r2SCAN meta-GGA run on orthorhombic WCo2Ni (space group Ama2) finished: crystallographic density Dx = 12.97 g/cm^3, energy relative to competing phases = 65 meV atom⁻¹, cohesive energy Ec = 5.48 eV/atom, DOS at EF = 0.48 per eV per atom
r2SCAN meta-GGA run on orthorhombic Zr7Zn2Te2 (space group Imm2) finished: crystallographic density Dx = 7.00 g/cm^3, energy relative to competing phases = 46 meV atom⁻¹, cohesive energy Ec = 4.78 eV/atom, DOS at EF = 0.91 per eV per atom
r2SCAN meta-GGA run on Pd2Au7P (space group P-6m2) finished: crystallographic density Dx = 15.96 g/cm^3, energy relative to competing phases = 59 meV atom⁻¹, cohesive energy Ec = 3.65 eV/atom, DOS at EF = 0.32 per eV per atom
r2SCAN meta-GGA run on U7Si2P (space group Cm) finished: crystallographic density Dx = 14.23 g/cm^3, energy relative to competing phases = 114 meV atom⁻¹, cohesive energy Ec = 5.46 eV/atom, DOS at EF = 1.07 per eV per atom